Calculated properties

HSE06-D3(BJ)//r²SCAN+rVV10 run on bare anatase TiO₂ (101) slab, etch step *TiCl + HCl(g) → *TiCl-Cl + H (on 1 O) (HCl splitting its H-Cl bond; once the site has reacted with 1 HCl), 1.16 nm² slab cell (remark: not checked against measurements) finished: ΔE_ads before reaction (negative if bound) = -0.73 eV
HSE06-D3(BJ)//r²SCAN+rVV10 run on silicon (100) surface in the 2×1 reconstruction with one hydrogen atom at each end of every dimer, etch step (*Si)SiBr3 + HBr(g) → *SiH + SiBr4(g) (HBr breaking the last Si-Si back bond; once the site has reacted with 2 HBr), A_cell = 1.18 nm² (remark: not checked against measurements) finished: ΔE_ads prior to reaction (< 0 when bound) = -0.27 eV
RPBE//r²SCAN+rVV10 run on Ge(111) surface with Cl termination, reaction SiH2Cl2(g) + Cl* → H* + SiHCl3(g) (exchange with a surface group; the two bonds swap partners) at a surface Ge atom, in-plane supercell area 1.25 nm² (remark: not checked against measurements) finished: adsorption energy of the reactant before it reacts (negative values mean binding) = 0.14 eV, E_rxn (separated products vs. separated reactants) = -0.45 eV, energy change from separated reactants to products still adsorbed on the surface = -0.28 eV, desorption energy E_des (gaseous product) = -0.17 eV
RPBE//r²SCAN+rVV10 run on rutile SnO₂(110), hydroxylated with 4.7 terminal OH/nm² and 4.7 bridging OH/nm², reaction O-H* + HfCl4 → O-HfCl3* + HCl (first ligand exchange), in-plane supercell area 1.29 nm² (remark: not checked against measurements; a more strongly bound state lies off this path; sensitive to the slab's thickness) finished: adsorption energy of the reactant before it reacts (negative values mean binding) = -0.13 eV